Simulation summary

Calculations on the band of the antisymmetric C-H stretch of CH3 bonded to In (4 modes per cell) at the reacting site after the step Hf-O-H* + InMe3 → Hf-O-InMe2* + CH4 (earlier: HfCl4 binds at O-H and loses Cl as HCl, then H2O replaces the grafted group's Cl with OH, releasing HCl (three times)) on alpha-cristobalite SiO₂ (101) surface carrying 4.9 × 10¹⁴ single silanols/cm² (in-plane cell area of 1.6 nm²) with DFT-PBEsol (remark: not checked against measurements; noisy force constants; the product may have lower forms; rough, from few k-points) yield an in-plane infrared intensity I_x + I_y per cell of 13 km/mol.